formula, space group, case, method, DOS within ~0.2 eV of E_F [states/eV per atom]
tetragonal KRh₂As₂, I4/mmm, "(100) surface plane, 7.9 Å thick", HSE, 0.521